First-principles data

Within r²SCAN, Zn2GeS4 in No. 121 is found to have a lattice thermal conductivity along a at 300 K by the Boltzmann equation in r2SCAN of 10.41 W/(m K), a lattice thermal conductivity along b at 300 K by the Boltzmann equation in r2SCAN of 10.41 W/(m K), a lattice thermal conductivity along c at 300 K by the Boltzmann equation in r2SCAN of 16.80 W/(m K), a free path beyond which half of the heat is carried at 300 K by the Boltzmann equation in r2SCAN of 156.2 nm, a mean lattice thermal conductivity with one isotope of each element at 300 K by the Boltzmann equation in r2SCAN of 13.12 W/(m K) and a share of the heat-carrying phonons' scattering that is by four-phonon collisions at 300 K by the Boltzmann equation in r2SCAN of 9.7 %.
Mn2FeTaO6 in No. 146 was studied in r²SCAN, where its volume equals 11.1 Å³ per atom.
Within r²SCAN, CsCaInO3 in No. 63 is found to have a volume of 20.3 Å³ per atom.
AgHg2AlSe4 in No. 121 was studied in HSE, where its volume equals 27.1 Å³ per atom.
Within r2SCAN, from the optical spectrum, Sr3YIr8 in R3m is found to have a plasma energy of the free electrons of 3.12 eV.
Within HSE, Ba2ScSbO6 in Fm-3m is found to have a lattice thermal conductivity along a at 300 K by the Boltzmann equation in HSE06 of 8.33 W/(m K), a lattice thermal conductivity along b at 300 K by the Boltzmann equation in HSE06 of 8.33 W/(m K), a lattice thermal conductivity along c at 300 K by the Boltzmann equation in HSE06 of 8.33 W/(m K), a free path beyond which half of the heat is carried at 300 K by the Boltzmann equation in HSE06 of 52.5 nm, a mean lattice thermal conductivity with one isotope of each element at 300 K by the Boltzmann equation in HSE06 of 8.37 W/(m K) and a share of the heat-carrying phonons' scattering that is by four-phonon collisions at 300 K by the Boltzmann equation in HSE06 of 8.0 %.
Within GGA-PBEsol, ScIr3B2 in No. 191 (wavelength: 633, thickness: 10) is found to have a least plasma energy over polarisations of 3.78 eV, a ratio of the second-greatest to the greatest of the three principal plasma energies of 1, a reflectance at 633 nm of 46 %, a plasmonic quality −ε1/ε2 at 633 nm of 0.00, a lightness L* of 74 and a redness a* of -1.
Within r2SCAN+U, Li3FeV4O12 in No. 1 is found to have a magnetic moment of 0.00 μB per atom.
CsZr2(AsO4)3 in No. 167 was studied in a calculation of effective masses (r2SCAN on HSE06's structure, without spin-orbit coupling), where its distance from the electrons' edge to the other spin's equals 0.00 eV, its electrons' distance to the next band at their edge equals 0.07 eV, its holes' least distance to the next band, among the states near their edge equals 0.00 eV, its hole mass in the lightest direction equals 6.73 mₑ, its hole mass in the heaviest direction equals 8.38 mₑ and its distance from the holes' edge to the other spin's equals 0.00 eV.
Within r2SCAN+rVV10, the (01-18) surface plane of HgPb2Sb2 in No. 166 is found to have a work function of 4.03 eV.
Within r²SCAN, Ta3Nb2B6 in No. 65 is found to have a volume of 10.7 Å³ per atom.
The (0001) surface of Ti5Al2C3 in R-3m was studied in r²SCAN, where its surface energy equals 2.10 J/m².
Within r²SCAN, Ag2CdSnTe3S in No. 8 is found to have a shear modulus of 14 GPa and a Young's modulus of 37 GPa.
Cu2HgSiSeS3 in No. 8 was studied in r2SCANh, where its formation energy equals -0.50 eV per atom.
Within r2SCAN+rVV10, the (010) surface plane of BaZnCl4 in No. 60 is found to have a surface energy of 0.34 J/m².
iron titanium trioxide (FeTiO3) in No. 2 (start: r²SCAN+U) was studied in G0W0 from r2SCAN+U, where its band gap by G0W0 from r2SCAN+U equals 1.80 eV, its least direct gap within one spin by G0W0 from r2SCAN+U equals 1.86 eV, its splitting of the conduction edge between the spins by G0W0 from r2SCAN+U equals 0.00 eV and its splitting of the valence edge between the spins by G0W0 from r2SCAN+U equals 0.00 eV.
Co3(C2O4)(SeO3)2 in No. 12 was studied in HSE (remark: without scattering by spins), where its lattice thermal conductivity along a at 300 K by the Boltzmann equation in HSE06 equals 3.76 W/(m K), its lattice thermal conductivity along b at 300 K by the Boltzmann equation in HSE06 equals 2.99 W/(m K), its lattice thermal conductivity along c at 300 K by the Boltzmann equation in HSE06 equals 1.81 W/(m K), its mean lattice thermal conductivity with one isotope of each element at 300 K by the Boltzmann equation in HSE06 equals 3.00 W/(m K) and its lattice thermal conductivity in its best direction at 300 K by the Boltzmann equation in HSE06 equals 4.19 W/(m K).
Zn2SbI in No. 122 was studied in r2SCAN's bands fitted to HSE06's (with spin-orbit coupling), where its band gap of the bands used, in HSE06 with spin-orbit coupling equals 1.82 eV.
NdRe2Ge2 in C2/m was studied in r²SCAN (remark: 4f moments left out), where its magnetic moment equals 0.00 μB per atom.
Within r²SCAN, TaNi2Te2 in No. 62 is found to have a width of the hyperbolic range of photon energy of 0.08 eV, a chroma C* of 2, a lightness L* of 74, a redness a* of 1, a yellowness b* of 2 and a least plasma energy over polarisations of 0.55 eV.
Within r²SCAN, wurtzite gallium mononitride in No. 186 is found to have a lattice thermal conductivity along a at 300 K by the Boltzmann equation in r2SCAN of 229.82 W/(m K), a lattice thermal conductivity along b at 300 K by the Boltzmann equation in r2SCAN of 229.82 W/(m K), a lattice thermal conductivity along c at 300 K by the Boltzmann equation in r2SCAN of 232.45 W/(m K), a free path beyond which half of the heat is carried at 300 K by the Boltzmann equation in r2SCAN of 356.2 nm, a mean lattice thermal conductivity with one isotope of each element at 300 K by the Boltzmann equation in r2SCAN of 314.80 W/(m K) and a share of the heat-carrying phonons' scattering that is by four-phonon collisions at 300 K by the Boltzmann equation in r2SCAN of 6.0 %. Measurements on it find a thermal conductivity of 2 W/(cm K) (single crystal, 1e+18 carriers per cm³, in the basal plane, 298 K, n-type, laser flash) and a thermal conductivity of 2 W/(cm K) (single crystal, 1e+18 carriers per cm³, along c, 298 K, n-type, laser flash).
Within r2SCAN's bands fitted to HSE06's (with spin-orbit coupling), BaCu2GeS4 in No. 152 (temperature: 900, bands: hse06, doping: 19) is found to have a band gap of the bands used, in HSE06 with spin-orbit coupling, negative for an overlap of 2.36 eV.
The (201) surface plane of CuRuO4 in No. 65 was studied in r²SCAN, where its surface energy equals 0.84 J/m².
Within r²SCAN, NbVInC in No. 164 (remark: the magnetic order is undecided) is found to have a largest atomic moment of 0.32 μB, a magnetisation of 0.00 T, a size of the spin polarisation at Fermi level of 0.00 % and a lead of parallel spins over the best other order of -2 meV per magnetic atom.